DFT results

crystal, case, method, maximum change in Si–C bond length upon adsorption [Å]
SiMe3(OH) adsorbed on bare NiAl(110), "undissociated, 1.08 molecules/nm²", r²SCAN+rVV10, -0.017